DFT results

Within hybrid DFT (HSE06), Br2 Ca1 Cl4 K1 Sb1 [C2] is found to have a computed smallest direct gap of 4.179 eV. F2 Ga1 H4 Lu1 [I4/mmm] was studied in HSE12s, where its computed smallest direct gap equals 4.533 eV. When unstrained SnO (P4/nmm) is measured, the smallest direct gap is 2.27 eV. alpha-SnO [P4/nmm] (+2.4% shear strain between [001] and [110]) was studied in DFT (LDA) (remark: doubtful: the gap is so narrow that the bands may be crossed or inverted), where its computed smallest direct gap equals 1.933 eV. Ca1 F1 O1 [C2/m] (+3.6% biaxial strain in the (001) plane) was studied in DFT (LDA), where its computed smallest direct gap equals 3.881 eV. Within hybrid DFT (HSE06), CsZnCoH6 [P312] (at 3 GPa) is found to have a computed smallest direct gap of 3.803 eV and a hole mass (harmonic mean over directions) of 0.709 m_e. Within HSE06+D3, H1 Rh1 S2 [Pmn21] is found to have a computed smallest direct gap of 1.700 eV. Ca1 Pb2 Se1 Te2 [Immm] was studied in hybrid DFT (HSE06), where its computed smallest direct gap equals 1.664 eV. Be1 Cd6 S7 [R3m] was studied in DFT (r2SCAN), where its computed smallest direct gap equals 1.670 eV.